Calculated properties

Formula, Symmetry, Case, Theory, Remark, Result, observed
VRhAs, Pnma, "(100) surface, 6.0 Å film", DFT-PBEsol, -, work function φ 4.4 eV, -
CuRh3, "I4/mmm, #139", "neutral Cu on the Rh site (site 1 of 2), 32-atom cell, Cu-rich growth conditions", hybrid DFT (HSE06), doubtful: it includes the strain energy of another functional's geometry, defect formation energy 0.7 eV, -
Co3Ga2Ge2, Immm, "(100) surface, 5.8 Å film", DFT (r2SCAN), -, surface energy γ 1.3 J/m^2, -
In3Co4Mn, "C2/m, #12", -, DFT (r2SCAN), -, net spin moment 0.9 μ_B/atom, -
monoclinic aluminium niobate, "C2/m, #12", "Zr on the Al site, 1/6 substitution", r²SCAN+rVV10, doubtful: it includes the strain energy of another functional's geometry, substitutional energy 0.5 eV, -
L12 Pt3Ti, -, -, LAK, -, electronic DOS in a window of about ±0.4 eV centered on the Fermi energy 0.651 states/eV per atom, -
InAu3Sb, "P3m1, #156", -, vdW-DF3-opt2, -, electronic DOS in a window of about ±0.4 eV centered on the Fermi energy 0.328 states/eV per atom, -
Al3Y5C4, "P4/mbm, #127", "P on the C site (next to 1 Al), 1/16 substitution", DFT (r2SCAN), -, electronic DOS in a window of about ±0.4 eV centered on the Fermi energy 0.275 states/eV per atom, -
PtNi4CuAl6, P4mm, "neutral Ni vacancy (site 2 of 4), 24-atom cell", DFT (r2SCAN), -, "avg. 1NN radial relaxation around the defect (+ outward, − inward) -0.042 Å; largest host-atom relaxation distance 0.047 Å", -
SnGaMg4, "P4/mmm, #123", "(101) slab, 3.8 Å thick film", r²SCAN+D3(BJ)-ATM, -, surface energy γ 0.7 J/m^2, -
PdFr2Br6, "Fm-3m, #225", "neutral Fr vacancy, 36-atom host supercell", hybrid DFT (HSE06), doubtful, total spin magnetic moment of the cell 1 Bohr magnetons, -
MoNb, "Fd-3m, #227", "(311) slab, 7.7 Å thick film", optB88-vdW, -, electronic DOS in a window of about ±0.2 eV centered on the Fermi energy 1.006 states/eV per atom, -
Mg3BN3 (magnesium boron nitride), "P6_3/m, #176", "(0001) slab, 4.5 Å thick film", sX-LDA, -, EA 3.0 eV, -
Zn5ScMg4, "P4/mmm, #123", "(101) slab, 12.8 Å thick film", DFT (LDA), doubtful, electronic DOS in a window of about ±0.2 eV centered on the Fermi energy 0.499 states/eV per atom, -
In4AgMg5, "P4/mmm, #123", "(110) slab, 6.9 Å thick film", r²SCAN+SOC, -, surface energy γ 0.7 J/m^2, -
Ta3TiC4, I4/mmm, "(100) surface, 4.4 Å film", PET-OMAD-S (machine-learned potential), -, surface energy γ 1.9 J/m^2, -
ZrY2N3, "P-3m1, #164", -, DFT-PBEsol, -, B_0 203 GPa, -
In2HgCu2S5, "Cm, #8", -, HISS, -, calculated electronic band gap 1.2 eV, -
Ge3Si, "Pmma, #51", -, DFT (LDA), -, calculated energy gap between occupied and unoccupied states 0.164 eV; calculated max. energy gap near E_F 0.255 eV, -
Ni2CoMo3Si3, "Imm2, #44", "(010) slab, 8.1 Å thick film", DFT (LDA), -, calculated electronic band gap 0.0 eV, -
Zr4Ta2C5, C2/m, "N substituting for C (site 2 of 3), 1 in 15", MACE-MPA-0 (machine-learned potential), -, substitutional energy -1.4 eV, -
NiPdTa2Si4, "Pm, #6", -, MACE-MPA-0 (machine-learned potential), -, cell volume per atom 15 Å3/atom, -
ZnMnCr2F8, "C2/m, #12", -, HISS, not the ground state, net spin moment 1.1 μ_B/atom, -
AlKS2, "C2, #5", "neutral K self-interstitial, 32 atoms per supercell, pure elements as reference", BLYP, doubtful: it includes the strain energy of another functional's geometry, defect formation energy 0.8 eV, -
scheelite-type strontium chromate, -, "vanadium on the Cr site, 1/4 substitution", vdW-DF2, -, total spin magnetic moment of the cell 1.002 Bohr magnetons; largest atomic spin magnetic moment 0.177 Bohr magnetons, -
NbRb2F6, "P-3m1, #164", "O on the F site, 5.56% O substitution", r²SCAN+SOC, "doubtful: the cells may differ in a second way, such as a distortion that only some of them made, so their differences needn't come from the stated change", electronic DOS in a window of about ±0.4 eV centered on the Fermi energy 0.023 states/eV per atom, -
Pt2CaO4, "P4_2/mmc, #131", "neutral Pt vacancy, 28 atoms per supercell, pure elements as reference", r²SCAN+SOC, doubtful: it includes the strain energy of another functional's geometry, defect formation energy 3.9 eV, -
UPdSn, P63/mmc, "neutral U vacancy, 36-atom cell", DFT-PBEsol, -, electronic DOS in a window of about ±0.4 eV centered on the Fermi energy 1.460 states/eV per atom; spin polarization P close to the Fermi level 46.89 %; total spin magnetic moment of the cell 28.23 Bohr magnetons; largest atomic spin magnetic moment 2.211 Bohr magnetons, -
CdGa2O4 (cadmium gallate), "Ama2, #40", "N on the O site (site 1 of 3), 1/24 substitution", DFT-PBEsol, -, total spin magnetic moment of the cell 1 Bohr magnetons; largest atomic spin magnetic moment 0.490 Bohr magnetons, -
ZrMo2ReS8, Pmm2, "In substituting for Mo (site 2 of 2), 1 in 4", HISS, -, electronic DOS in a window of about ±0.4 eV centered on the Fermi energy 0.225 states/eV per atom, -
TiNbCSn, "P-3m1, #164", "neutral Nb on the Ti site, 32 atoms per supercell, pure elements as reference", OFR2, doubtful: it includes the strain energy of another functional's geometry, defect formation energy 0.6 eV, -
CsGeTaS5, "P-1, #2", "(010) slab, 13.2 Å thick film", DFT-PBEsol, -, calculated electronic band gap 1.0 eV, bulk CsGeTaS5 (triclinic): band gap = 1.99 eV